Simulation summary

formula  symmetry  method  ΔE<sub>g</sub>(ZPR) at fixed lattice constants with r²SCAN phonons [meV]  ΔE<sub>g</sub>(300 K) at fixed lattice parameters with r2SCAN phonons [meV]
chalcopyrite AgAlTe<sub>2</sub>  -  r2SCAN's harmonic phonons  -41  -87
rhombohedral GaAlTeS  R3m, rhombohedral  r2SCAN's harmonic phonons  -87  -191